Simulation summary

Formula	Space group	Case	Method	Remark	Result
As$_3$GaIn$_2$ (11$\bar{2}$0)	P3m1	6.3 Å film	optB88-vdW	doubtful: it includes the strain energy of another functional's geometry	surface energy 0.6 J/m2
thallium iodide	-	film, in (110) orientation,, about 15 Å thick, with In for the outermost Tl	WC	-	computed smallest direct gap 1.268 eV
Ga2Al3As4Sb	R3m	-	optB88-vdW	-	computed band gap 0.0 eV
HfN$_2$Ti	P4/mmm	-	PET-OMat-S (machine-learned potential)	-	energy of formation -1.8 eV/atom